A neutral Sc vacancy (12-fold site) in Sc5InAl2 [I4/mcm] (32-atom cell) was studied in PBEsol, where its density of states N(E) averaged over approximately E_F ± 0.4 eV equals 1.121 states/eV per atom.

Within SOGGA, Cu6AsPS4Se4 [#38] is found to have a density of states N(E) averaged over approximately E_F ± 0.4 eV of 0.216 states/eV per atom and an alloy formation enthalpy from the Fmm2 parent compounds Cu3AsS2Se2 and Cu3PS2Se2 of 4.441 meV/atom.

NiCo2W [#119] was studied in PBEsol, where its density of states N(E) averaged over approximately E_F ± 0.4 eV equals 1.046 states/eV per atom, its near-E_F spin polarization equals -27.71 % and its largest single-site spin moment (m_max) equals 0.601 μ_B.

Within BEEF-vdW, NbCrCN [#160] is found to have a density of states N(E) averaged over approximately E_F ± 0.4 eV of 0.361 states/eV per atom, a near-E_F spin polarization of -3.79 % and a largest single-site spin moment (m_max) of 2.197 μ_B.

Within HSE06, Ti substituting for V (site 1 of 2) in V4MoRh5 [P4/mmm] (12.5% Ti) is found to have a density of states N(E) averaged over approximately E_F ± 0.4 eV of 0.782 states/eV per atom.

Within r2SCAN, Mg2Ga5 [I4/mmm] is found to have a density of states N(E) averaged over approximately E_F ± 0.4 eV of 0.228 states/eV per atom.

ZnAg4Ba [#187] was studied in r2SCAN, where its density of states N(E) averaged over approximately E_F ± 0.4 eV equals 0.382 states/eV per atom, its VRH shear modulus G equals 21.96 GPa, its Young's modulus (Voigt–Reuss–Hill average) equals 58.99 GPa, its elastic stiffness coefficient c11 equals 89.46 GPa, its elastic stiffness coefficient c12 equals 43.85 GPa and its elastic stiffness coefficient c13 equals 49.35 GPa.

Within LDA, Hg substituting for In in PtIn2 [Fm-3m] (1 in 16) is found to have a density of states N(E) averaged over approximately E_F ± 0.4 eV of 0.412 states/eV per atom.